DFT results

When Sb substituting for Se (site 1 of 6) in NbMo3Se6Te2 (space group P1) (1 in 12) is calculated with OFR2 (remark: doubtful: the average over energy may be far from the value at the Fermi level itself, and can even change the other way), the density of states within about 0.4 eV of the Fermi level is 0.463 states/eV per atom.
When Ta3MoAsP3 (space group Amm2) is calculated with r2SCAN, the density of states within about 0.4 eV of the Fermi level is 0.317 states/eV per atom.